nitrided SiO₂ layer on (112̄0)-oriented 4H-SiC, C atom (bonded to 1 H at 1.11 Å and 3 Si at 1.94 to 1.98 Å; bonded to the added H; 3.8 Å into the 4H-SiC from the interface) at interstitial H (charge +1; 4.8 Å into the 4H-SiC from the interface) in a stack by HSE (remark: one small model of the interface) => ground-state C partial charge from intrinsic atomic orbitals -1.03 e